First-principles data

formula & system & method & remark & energy of reaction with all species adsorbed separately [eV] \\
\hline
reaction Si(CH3)2(N(CH3)2)* → Si(CH3)(N(CH3)2)* + CH3* on Mo(110) & - & optB88-vdW//rev-vdW-DF2 & not checked against measurements & -0.31 \\
the reaction CuO(dmap)* → CuO* + dmap* on Cu(111) & dmap: 1-dimethylamino-2-propoxide & r2SCAN+rVV10//rev-vdW-DF2 & this method puts whole depositions too far uphill & 0.58 \\